First-principles data

gaseous AuMe(C2H4) by PBE0-D3(BJ) -> dipole moment 3.11 D, HOMO energy -6.72 eV, calculated HOMO-LUMO gap 5.41 eV, zero-point energy 234.6 kJ/mol, standard entropy at 298 K 343 J/(mol K), harmonic wavenumber of the strongest infrared band 3036 cm-1
a-InGaZnO (In:Ga:Zn = 3:1:2), O atom (bonded to 2 In and 1 Ga; 3.12 Å from the defect) at an O vacancy (charge 0; the missing O was bonded to 3 In; nearest metals In at 1.8 Å, In at 1.8 Å, In at 2.1 Å, Ga at 3.6 Å and Zn at 3.7 Å) by DFT-r2SCAN (remark: not checked against measurements; a learned potential made the glass; with the core hole its sign may differ) -> initial-state O 1s binding-energy shift (relative to its element's mean in the defect-free film) -0.15 eV, initial-state O 1s binding-energy shift (relative to the same atom without the defect) 0.03 eV
reaction FeH(CO)₃(g) + e⁻ → Fe(CO)₃⁺(g) + H⁻(g) + e⁻ by B2GP-PLYP-D3(BJ)//ωB97X-D3(BJ) (remark: not checked against measurements) -> thermochemical threshold energy at 0 K 9.55 eV
TiN in Fm3̄m, #225, under [110] uniaxial tensile stress by DFT-PBEsol (remark: past the first instability in r2SCAN) -> true tensile stress (at 15% tensile strain) 46.7 GPa, true tensile stress (at 17.5% tensile strain) 50.2 GPa, true tensile stress (at 20% tensile strain) 52.9 GPa, true tensile stress (at 22.5% tensile strain) 54.7 GPa, true tensile stress (at 25% tensile strain) 56.2 GPa, true tensile stress (at 27.5% tensile strain) 57.4 GPa